Simulation summary

compound  symmetry  system  theory  remark  result
Gd3Co2Zn  P4/mmm  -  PBEsol+DMFT  -  largest local d moment surviving at long times in the paramagnet 0.421 Bohr magnetons; instantaneous d-shell moment (maximum over sites) 1.497 Bohr magnetons; quasiparticle mass enhancement 1/Z 1.656
IrSc3O6  R-3, no. 148  -  PBEsol  doubtful  electron effective mass m* 2.56 mₑ
Ni3AgSb2Bi  Cm  +1.5% uniaxial strain along [001], other dimensions held  PET-MAD-S 1.6 (machine-learned potential)  -  E_strain 1.838 meV per atom; uniaxial stress σ (positive in tension) 2.191 GPa
RhRu  Pmma, no. 51  -  r²SCAN  -  volumetric mass density 12.41 g/cm^3; avg. NN distance r_NN 2.640 Å; length of lattice vector a 4.296 Å; b lattice parameter 2.702 Å; lattice constant c 4.702 Å; average of the 12 shortest interatomic distances from the Rh site 2.684 Å
CdV4O10  Amm2, no. 38  -  HSE06  -  heat of formation -2.31 eV/atom
Pt6HfCr  P4/mmm, no. 123  -  r²SCAN  -  density of states N(E) averaged over approximately E_F ± 0.2 eV 0.850 states/eV per atom; electron spin polarization in an energy window around E_F 36.32 %; maximum atom-resolved spin moment 3.447 Bohr magnetons
AlAu2Mg  Fm-3m, no. 225  -  r²SCAN  -  density of states N(E) averaged over approximately E_F ± 0.2 eV 0.245 states/eV per atom; average Fermi velocity 14.05 10⁵ m/s
TiW2O6  P-6m2, no. 187  -  LDA  -  density of states N(E) averaged over approximately E_F ± 0.2 eV 0.215 states/eV per atom
ZrHgCu2S2Te2  C2, no. 5  under uniaxial strain of -2.25% in the [001] direction  PBEsol  -  calculated minimum vertical band gap 0.371 eV
Pb3GeSe4  R-3m, no. 166  -  r²SCAN+rVV10  -  total energy with respect to the Pm-ordered phase -6.565 meV per atom
Au4Ti  I4/m, no. 87  under uniaxial strain of +1.5% in the [100] direction  EAM (force field)  -  cell volume per atom 17.4 Å³/atom
inverse perovskite strontium lithium hydride  -  -  HSE06@PBE  -  calculated minimum vertical band gap 4.048 eV
MgCaPH  R-3m, no. 166  +1% isotropic strain within the (0001) plane  HSE06  -  cell volume per atom 18.8 Å³/atom
ordered Ba0.5Sr0.5Si2  P6/mmm, no. 191  -  LDA  -  density of states N(E) averaged over approximately E_F ± 0.4 eV 0.510 states/eV per atom
Cu4Ni3Rh  I4/mmm, no. 139  -  PBEsol+SOC  -  calculated band gap E_g 0.00 eV
SrO3  P-421m  -  PBEsol  -  Debye temperature from elastic constants 450.2 K